{"formula": "strontium calcium oxide (Sr₂CaO₃)", "sg": "P3̄m1, No. 164", "case": "point defect Rb_Sr, 1 in 8", "xc": "HSE", "remark": "doubtful: it includes the strain energy of another functional's geometry", "ΔE_sub [eV]": 5.79}
{"formula": "Mn3FeZn2Al2", "sg": "Fmmm", "xc": "GGA-PBEsol", "theoretical energy band gap [eV]": 0.00}
{"formula": "CoCu₂Al₂ intermetallic", "sg": "I4mm, No. 107", "case": "(110) surface plane, 4.2 Å film", "xc": "HSE", "net magnetic moment μ [μ_B/atom]": 0.36}
{"formula": "calcium lanthanum sulfide (CaLa₅S₈)", "sg": "I4̄, No. 82", "case": "point defect V_S⁰ (site 1 of 2), 28-atom cell, from the pure elements", "xc": "GGA-PBEsol", "defect formation energy [eV]": 4.02}
{"formula": "CuIn2AsS2", "sg": "I-4m2", "case": "(100) surface, 6.1 Å film", "xc": "rev-vdW-DF2", "remark": "doubtful", "work function φ [eV]": 4.67}
{"formula": "magnesium zinc vanadium oxide (Mg₂ZnV₂O₈)", "sg": "C2/m, No. 12", "xc": "HISS", "compression modulus [GPa]": 132}
{"formula": "Mg₃HfPd₄ intermetallic", "sg": "P4/mmm, No. 123", "case": "(110) surface plane, 6.9 Å film", "xc": "r²SCAN", "average nearest-neighbor distance [Å]": 2.692, "film thickness (nucleus to nucleus) [Å]": 4.696, "smallest interatomic separation [Å]": 2.607}
{"formula": "Ti₇C₃N₄", "sg": "R3̄m, No. 166", "xc": "LDA", "DOS near EF (about ±0.4 eV) [states/eV per atom]": 0.330}
{"formula": "scandium germanide (Sc₅Ge₃)", "sg": "Fmmm, No. 69", "case": "point defect Mn_Sc (14-fold site), 1 in 20", "xc": "r²SCAN", "remark": "doubtful: the cells may be in different spin or electronic states, so their differences needn't come from the stated change", "DOS near EF (about ±0.4 eV) [states/eV per atom]": 0.788}
{"formula": "Pd₅NiGeSi₂", "sg": "Amm2, No. 38", "case": "(010) surface plane, 16.9 Å film", "xc": "r²SCAN+rVV10", "work function φ [eV]": 4.74}
{"formula": "cobalt magnesium aluminum silicide (Co₆Mg₃Al₂Si)", "sg": "Immm, No. 71", "xc": "SevenNet-l3i5 (machine-learned potential)", "compression modulus [GPa]": 150}
{"formula": "K2NaLiAg4I8", "sg": "P222", "xc": "LDA", "remark": "doubtful: it includes the strain energy of another functional's geometry", "formation energy [eV per atom]": -0.94}
{"formula": "zirconium rhodium germanide (ZrRh₃Ge₂)", "sg": "P6₃/mmc, No. 194", "case": "point defect Ge_Rh⁰ (11-fold site), 36-atom cell", "xc": "r²SCAN", "mean outward relaxation of the nearest neighbours around the defect [Å]": 0.014, "largest displacement of a host atom [Å]": 0.152}
{"formula": "tetragonal germanium dioxide", "case": "point defect Ir_Ge, 1 in 8", "xc": "LDA", "remark": "doubtful", "theoretical largest energy gap near the Fermi level [eV]": 0.532, "measured": "undoped GeO2 (rutile, P42/mnm): band gap = 4.6 eV"}
{"formula": "MnAu₂Ag intermetallic", "sg": "I4̄m2, No. 119", "case": "(100) surface plane, 4.0 Å film", "xc": "PBEsol+SOC", "net magnetic moment μ [μ_B/atom]": 1.14}
{"formula": "Co₂Ni₂Cu intermetallic", "sg": "P3̄m1, No. 164", "case": "(101̄0) surface plane, 8.5 Å film", "xc": "HSE", "remark": "doubtful", "work function φ [eV]": 3.92}
{"formula": "cesium lithium titanium oxide (Cs₂Li₂TiO₄)", "sg": "P1̄, No. 2", "case": "point defect V_O⁰ (site 3 of 4), 36-atom cell, from the pure elements", "xc": "SevenNet-l3i5 (machine-learned potential)", "defect formation energy [eV]": 5.97}
{"formula": "PtS (platinum(II) sulfide)", "sg": "P4₂/mmc, No. 131", "case": "point defect Mg_Pt, 25% Mg", "xc": "HSE", "lattice constant c [Å]": 6.200, "average distance from the dopant site to its 4 nearest neighbors [Å]": 2.445, "atomic volume change ΔΩ/Ω0 [%]": 5.193}
{"formula": "Ga₇Al₃ intermetallic", "sg": "P1̄, No. 2", "case": "point defect V_Ga⁰ (site 1 of 4), 30-atom cell, Ga-rich", "xc": "GGA-PBEsol", "defect formation energy [eV]": 0.22}
{"formula": "cesium calcium cadmium sulfide (Cs₂CaCd₂S₄)", "sg": "C2/m, No. 12", "case": "point defect V_Cd⁰, 36-atom cell, from the pure elements", "xc": "r²SCAN", "defect formation energy [eV]": 3.80}
{"formula": "Rb10CuAuO4Te2", "sg": "I4/mmm", "xc": "r²SCAN", "formation energy [eV per atom]": -1.20}
{"formula": "Sm₃YRh₄ intermetallic", "sg": "Im3̄m, No. 229", "xc": "r²SCAN", "net magnetic moment μ [μ_B/atom]": 2.02}
{"formula": "In₂PAs", "sg": "P6̄m2, No. 187", "case": "(112̄0) surface plane, 5.8 Å film", "xc": "GGA-PBEsol", "γ_surf [J m-2]": 0.62}
{"formula": "θ-tantalum nitride", "case": "point defect B_N, 1 in 18", "xc": "r²SCAN", "a [Å]": 2.949, "lattice constant c [Å]": 2.885, "average distance from the dopant site to its 6 nearest neighbors [Å]": 2.237, "atomic volume change ΔΩ/Ω0 [%]": 0.893}